{"compound": "Mg₂CdZnO₄", "space_group": "#160", "method": "MACE-MPA-0 (machine-learned potential)", "Voigt–Reuss–Hill shear modulus [GPa]": 68.48, "aggregate Young's modulus Y (VRH) [GPa]": 178.2, "single-crystal elastic constant C11 [GPa]": 248.7, "single-crystal elastic constant C12 [GPa]": 100.6, "single-crystal elastic constant C13 [GPa]": 91.87, "single-crystal elastic constant C33 [GPa]": 280.1}
{"compound": "MoNi₄", "space_group": "#166", "method": "PBEsol", "theoretical bandgap [eV]": 0.00, "measured": "MoNi4 (phase not stated): band gap = 0 eV (metallic, no gap)"}
{"compound": "Ba₂MgB₂S₆", "space_group": "#12", "method": "PBEsol", "ε∞ (isotropic average)": 5.376, "n_avg (long-wavelength limit, mean over directions)": 2.319}
{"compound": "NbMo2C", "space_group": "Cmcm", "system": "on the lattice of NbV2C", "method": "HSE12s", "DOS within ~0.2 eV of EF [states/eV per atom]": 0.435}